Simulation summary

- non-crystalline InGaZnO₄, H atom (neighbours Zn at 1.71 Å (which has 4 O), Ga at 1.75 Å (4 O); nearest O at 2.55 and 2.65 Å) at an O vacancy holding two H (charge 0; as two H on metals; the missing O was bonded to 2 Ga and 1 Zn; nearest metals Ga at 1.9 Å, Zn at 2.1 Å, Ga at 2.5 Å, Ga at 3.1 Å and Zn at 3.4 Å): r2SCAN (remark: such values missed their lab check, which had only other elements; a learned potential made the glass) quadrupole coupling C_Q of ²H 0.078 MHz, field-gradient asymmetry η 0.01